We ran vdW-DF3-opt2 on a neutral Cu vacancy defect (VCu) in CuIrSc2 (Fm-3m, cubic) (32-atom supercell, referenced to the pure elements) (remark: doubtful: it includes the strain energy of another functional's geometry) and found that its formation energy is 0.64 eV.
We ran SevenNet-l3i5 (machine-learned potential) on a neutral Ni vacancy defect (VNi) (10-fold site) in Ni3Si4 (P-1, triclinic) (supercell size: 35 atoms, chemical potential limit: Ni-rich) and found that its formation energy is 1.36 eV.
We ran MS0 on a neutral Ti vacancy defect (VTi) in InTi2Ba3O9 (P-3m1, trigonal) (30-atom supercell, referenced to the pure elements) (remark: doubtful: it includes the strain energy of another functional's geometry) and found that its formation energy is 14.08 eV.
We ran r2SCAN on a neutral Zn-on-Zr antisite defect (ZnZr) in Zn3Zr (P63/mmc, hexagonal) (supercell size: 24 atoms, chemical potential limit: Zn-rich) and found that its formation energy is 0.93 eV.
We ran HSE06 on neutral interstitial B (B(i)) in TiLaGe3 (P63/mmc, hexagonal) (30-atom supercell, referenced to the pure elements) (remark: doubtful: it includes the strain energy of another functional's geometry) and found that its formation energy is 2.84 eV.
When a neutral Hf self-interstitial (Hf(i)) in ordered HfSnS1.5Se2.5 (P3m1, trigonal) (36-atom supercell, referenced to the pure elements) is calculated with LDA (remark: doubtful: it includes the strain energy of another functional's geometry), the formation energy is -3.15 eV.
When a neutral Mn vacancy in ScMnAsO (P4/nmm) (32-atom cell, from the pure elements) is calculated with HSE06 (remark: doubtful: it includes the strain energy of another functional's geometry), the formation energy is -0.57 eV.
When a neutral Zr vacancy defect (VZr) (8-fold site) in Sn3Zr5N (P63/mcm, hexagonal) (36-atom supercell, referenced to the pure elements) is calculated with r2SCAN, the formation energy is 1.90 eV.
We ran PBEsol on a neutral Te self-interstitial (Te(i)) in Bi2La3Te (Immm, orthorhombic) (30-atom supercell, referenced to the pure elements) and found that its formation energy is 1.65 eV.
When a neutral Si vacancy (site 2 of 15) in SnSi15 (P3m1) (64-atom cell, Sn-rich) is calculated with MACE-MPA-0 (machine-learned potential) (remark: doubtful), the formation energy is 0.32 eV.
We ran PBEsol on a neutral H interstitial in IrO2 (P42/mnm) (24-atom cell, Ir-rich) and found that its formation energy is 0.10 eV.
When a neutral N vacancy defect (VN) in Zr2MgN (R3m, rhombohedral) (28-atom supercell, referenced to the pure elements) is calculated with r2SCAN+rVV10, the formation energy is 4.50 eV.
We ran r2SCAN+rVV10+SOC on a neutral Ta vacancy defect (VTa) in TaZrSi (P4/nmm, tetragonal) (24-atom supercell, referenced to the pure elements) and found that its formation energy is 2.38 eV.
We ran optB86b-vdW on a neutral Sn vacancy defect (VSn) in SnCd2Br6 (C2/m, monoclinic) (36-atom supercell, referenced to the pure elements) (remark: doubtful: it includes the strain energy of another functional's geometry) and found that its formation energy is 2.21 eV.
We ran SOGGA on a neutral Zn vacancy (site 2 of 3) in Cd5Zn3S8 (P3m1) (48-atom cell, from the pure elements) (remark: doubtful: it includes the strain energy of another functional's geometry) and found that its formation energy is 4.13 eV.
When a neutral Sb vacancy (next to 3 Al and 1 Ga) in Ga4Al3Sb7 (R3) (28-atom cell, from the pure elements) is calculated with r2SCAN, the formation energy is 3.83 eV.